Calculated properties

With r²SCAN, we obtain for tetragonal Ti<sub>2</sub>Au<sub>2</sub>Zn (I4/mmm) a net magnetic moment μ of 0.0 μ_B/atom.

Calculations on trigonal Ti<sub>2</sub>TaHg<sub>2</sub>N<sub>2</sub> (P-3m1) with r²SCAN yield a net magnetic moment μ of 0.0 μ_B/atom.

Calculations on CaTe (P63/mmc) with rev-vdW-DF2 yield a net magnetic moment μ of 0.0 μ_B/atom.

With r²SCAN, we obtain for monoclinic Zr<sub>11</sub>N<sub>15</sub> (C2/m) a net magnetic moment μ of 0.0 μ_B/atom.

With r2SCAN0, we obtain for monoclinic CsAlGeO<sub>4</sub> (P2<sub>1</sub>) a net magnetic moment μ of 0.0 μ_B/atom.

Calculations on tetragonal RaWS<sub>4</sub> (P4/nbm) with r²SCAN yield a net magnetic moment μ of 0.0 μ_B/atom.

With r²SCAN, we obtain for triclinic Mg<sub>4</sub>Ta<sub>2</sub>O<sub>9</sub> (P1) a net magnetic moment μ of 0.0 μ_B/atom.

With r2SCANh, we obtain for orthorhombic SnAs (tin arsenide) (Pbam) a net magnetic moment μ of 0.0 μ_B/atom.